DFT results

r2SCAN-D4//ωB97X-D3(BJ) run on gas-phase protolysis Rh(EtCp)(chd) + PH3 → Rh(PH2)(chd) + EtCpH, EtCpH: 1-ethylcyclopentadiene, chd: 1,3-cyclohexadiene (remark: the same calculation in ωB97M-V missed its lab check on transition metals' reaction enthalpies) finished: reaction enthalpy at 298 K = 161.0 kJ/mol
RPBE-D3//r2SCAN+rVV10 run on Co(CO)3(NO) adsorbed on Si(111), with one H on each top Si atom, coverage 0.87 per nm², intact (remark: not checked against measurements) finished: adsorption energy (negative if bound) = -0.28 eV